Computed values

| formula | space group | case | functional | result |
|---|---|---|---|---|
| rock salt hafnium monocarbide | - | (110) biaxial strain, ε = -3% | r2SCAN meta-GGA | density of states N(E) averaged over approximately EF ± 0.2 eV 0.124 states/eV per atom; strain energy 43.42 meV/atom; average in-plane stress (tensile positive) -19.31 GPa |
| hexagonal Ge2SiC | P-6m2 | pressurized to 6 GPa | r2SCAN meta-GGA | calculated band gap Eg 0.00 eV |
| tetragonal WMn3Zn4 | P4/mmm | - | GGA-PBEsol | crystal density 9.491 g/cc; average nearest-neighbor distance 2.558 angstrom; a-axis length 6.198 angstrom; unit-cell parameter c 2.779 angstrom; mean W-site bond distance (CN = 14) 2.809 angstrom |
| cesium hexaiodostannate double perovskite | - | (110) biaxial strain, ε = +1% | PBE+D3 | wavenumber of the lowest-lying optical phonon at the Brillouin zone centre (negative if imaginary) 14.95 cm⁻¹ |